| compound | symmetry | case | method | remark | result |
|---|---|---|---|---|---|
| ZrSi2 | Cmcm | dissolved Sb, rich limits set by the pure elements or spontaneous vacancies, ignoring other compounds | RPBE on r²SCAN geometries | the same calculation in r2SCAN missed its lab check | equilibrium activation energy Q for diffusion via Si vacancies in the Zr-rich limit, measured from its lowest-energy site 0.70 eV; equilibrium activation energy Q for diffusion via Si vacancies in the Si-rich limit, measured from its lowest-energy site 1.52 eV |
| NbSi₂ (niobium disilicide) | P6₂22, No. 180 | lanthanum impurity atoms dissolved, rich limits set by the pure elements or spontaneous vacancies, ignoring other compounds | RPBE on r²SCAN geometries | the same calculation in r2SCAN missed its lab check | equilibrium activation energy Q for diffusion via Si vacancies in the Nb-rich limit, measured from its lowest-energy site 1.35 eV; equilibrium activation energy Q for diffusion via Si vacancies in the Si-rich limit, measured from its lowest-energy site 4.01 eV |